First-principles data

Crystal  Space group  System  Functional  Remark  Surface energy [J/m^2]
MgBeSe₂(110) surface  I4̄2d  10.0 Å film  DFT (LDA)  doubtful: it includes the strain energy of another functional's geometry  0.6
Sc₃PTe(010) surface  P2₁/m  3.9 Å film  HISS+SOC  doubtful: it includes the strain energy of another functional's geometry  1.1
Mg₂Pd₂In₃(100) surface  C2/m  9.1 Å film  DFT (PBEsol)  -  1.0
PbSnTe₂(112̄0) surface  R3̄m  11.2 Å film  DFT (r2SCAN)  -  0.4
MgPd₂Ga(110) surface  Fm3̄m  6.5 Å film  r2SCAN+rVV10  doubtful: it includes the strain energy of another functional's geometry  1.3
CaZr₅N₆(010) surface  C2/m  4.9 Å film  DFT (LDA)  doubtful: it includes the strain energy of another functional's geometry  3.7
SrMnTeO₆(112̄0) surface  P312  10.2 Å film  PET-OMat-S (machine-learned potential)  -  1.1
Sr₂NiCu₃Si₂(112̄0) surface  P3m1  8.1 Å film  hybrid DFT (HSE06)  doubtful: it includes the strain energy of another functional's geometry  1.0
MgNbCo2  Fm-3m  (110) surface, 8.4 Å film  SevenNet-0 (machine-learned potential)  -  1.4
Y6Sb5Se  C2/m  (010) surface, 19.2 Å film  MACE-MPA-0 (machine-learned potential)  -  1.0
LiSrAs(010) surface  Pnma  11.2 Å film  DFT (r2SCAN)  -  0.7
avogadrite (KBF4)  Pnma  (100) surface, 13.0 Å film  r2SCAN+rVV10  -  0.4
Ti₂CoGa₃(101̄0) surface  P6₃/mmc  13.0 Å film  hybrid DFT (HSE06)  doubtful: it includes the strain energy of another functional's geometry  1.5
ordered CdSe₀.₅Te₀.₅(100) surface  Pmn2₁  8.9 Å film  DFT (r2SCAN)  -  0.3
In₃Ga₂P₄Sb(010) surface  Cm  8.2 Å film  HISS  doubtful: it includes the strain energy of another functional's geometry  0.7
Ca₃Mg₄(101̄0) surface  P6₃/m  8.1 Å film  AM05  doubtful: it includes the strain energy of another functional's geometry  0.8